Computed values

At the PBEsol level, SrCaGeO4 (Cmcm) (remark: doubtful) shows a hole mass (harmonic mean over directions) of 1.261 m_e.
At the HSE06 level, Zn4Cd6SeSTe8 (P1) shows a calculated band gap of 1.6 eV.
At the r2SCAN+D3(BJ) level, SeO3 (P-421c) (at 2 GPa) shows a mean electron mass of 0.59 m_e.
According to PBEsol, C8MoSi4Ti3 (R3m, #160) (at 3 GPa) has a volume of 11 Å³/atom.
According to rVV10, C2N2Te4 (P21/c, #14) has a lowest optical phonon at the zone centre (negative if imaginary) of 17.24 cm⁻¹.
According to PBEsol+U, ZnO (F-43m) has a calculated band gap of 1.0 eV. In the lab, it shows a band gap of 3.27 eV (zinc blende).
According to PET-OMat-S (machine-learned potential), MgTaBi (P4/nmm) (remark: doubtful: the cell is unstable against strain in DFT) has an elastic constant C44 of 19.43 GPa and a Poisson's ratio (Hill average) of 0.374.
According to TASK, Mo3W4 (I4/mmm, #139) (+2% uniaxial strain along [110]) (remark: doubtful) has a density of states within about 0.2 eV of the Fermi level of 0.416 states/eV per atom.